Computed values

MACE-MPA-0 (machine-learned potential) predicts that La2IrO5 (I4/m) has a volume of 15.3 Å³/atom. HSE06 predicts that BaCr2O5 (Pmmn) has a calculated energy band gap of 2.85 eV. HSE06 gives β-TeO3 (-2.4% uniaxial strain parallel to [0001]) an average electron effective mass of 0.56 mₑ. LDA predicts that PbO2 (I41/amd) has a DOS within ~0.2 eV of E_F of 0.485 states/eV per atom. PBEsol predicts that CuAg7 (Fm-3m) has an isotropic Poisson ratio (VRH) of 0.343, a longitudinal acoustic velocity (polycrystalline average) of 4.119 km s⁻¹, a S-wave velocity of the polycrystalline material of 2.013 km s⁻¹ and a Debye temperature derived from elastic moduli of 266.9 K. PET-MAD-S 1.6 (machine-learned potential) predicts that Ti3MoSi4 (Pmmm) has a frequency of the lowest Γ-point optical mode (negative values denote imaginary frequencies) of -76.28 cm^-1. rVV10 predicts that HfVPt2Se8 (P2/m) (magnetic ordering: ferromagnetic) has a net magnetic moment μ of 0.10 μB/atom. TM predicts that Cs2KVBr6 (Fm-3m) (remark: doubtful: the average over energy may be far from the value at the Fermi level itself, and can even change the other way) has a DOS within ~0.2 eV of E_F of 0.766 states/eV per atom. r2SCAN gives LaGaB2O6 (R-3) an average electron effective mass of 1.68 mₑ. PBEsol+D3(BJ) gives SrCu (P63/mmc) a ΔH_f of 0.02 eV per atom. r2SCAN predicts that AlLiF6 (R-3) (at the lattice parameters of AlAgF6) (remark: doubtful: a missing or small moment may come from starting with too little spin, or none) has a DOS within ~0.2 eV of E_F of 1.159 states/eV per atom. MACE-MPA-0+D3(BJ) (machine-learned potential) gives CaZrSiGeO7 (P1) a volume of 13.2 Å³/atom.